DFT results

La₂PdSb₂ (P6̄m2) / r2SCAN+rVV10 / net magnetic moment 0.0 μB per atom
AgI₂NaO₆ (R3) / r2SCANh / net magnetic moment 0.0 μB per atom
K2ZrSe3 (C2/m) / r2SCAN / net magnetic moment 0.0 μB per atom
In₃Sr (Pm3̄m) / PBEsol / net magnetic moment 0.0 μB per atom